[DFT (PBEsol)] tetragonal ordered In₀.₂Al₀.₈As₀.₈Sb₀.₂ (I4̄m2): bulk modulus = 64 GPa
[DFT (PBEsol)] tetragonal ZnY₃ (P4/mmm): bulk modulus = 49 GPa
[DFT (PBEsol)] TaNi2Ga (P4/mmm): bulk modulus = 205 GPa
[SevenNet-l3i5 (machine-learned potential)] InSbO3 (Pna21): bulk modulus = 26 GPa